Compound & Space group & Functional & Plasma frequency [eV] & Rms Fermi velocity [×10⁵ m/s] & Resistivity times mean free path [×10⁻¹⁶ Ω m²] & Lowest plasma frequency [eV] & Highest plasma frequency [eV] & Resistivity times mean free path along best axis [×10⁻¹⁶ Ω m²] \\
\hline
Sc$_{4}$Ag$_{2}$InGa & R$\bar{3}$m, No. 166 & r2SCAN & 3.12 & 3.64 & 19.1 & 3.10 & 3.15 & 18.9 \\
Zr$_{3}$Ti$_{2}$Cu$_{3}$ & Immm, No. 71 & r2SCAN & 2.94 & 2.57 & 15.7 & 2.15 & 3.51 & 11.7 \\
Y$_{3}$Ir$_{2}$Sn$_{4}$ & C2/m, No. 12 & r2SCAN & 2.82 & 4.26 & 28.5 & 2.12 & 3.21 & 21.8 \\
InGa$_{6}$Sn$_{2}$ & C2/m, No. 12 & r2SCAN & 5.39 & 8.47 & 15.4 & 4.66 & 6.45 & 11.4 \\
ordered Mn$_{2}$Se$_{2.5}$S$_{0.5}$ & C2/m, No. 12 & r2SCAN & 2.56 & 4.24 & 36.0 & 2.28 & 2.91 & 28.1 \\
Ag$_{9}$ZnIn$_{2}$ & P4/mmm, No. 123 & r2SCAN & 7.44 & 11.6 & 10.8 & 6.65 & 7.81 & 10.0 \\
Sc3HfIn & P21/m & r2SCAN & 1.39 & 1.44 & 39.1 & 1.00 & 1.86 & 22.3 \\
CoPdIn2 & P4/mmm & r2SCAN & 6.17 & 8.08 & 11.8 & 5.36 & 6.53 & 9.93 \\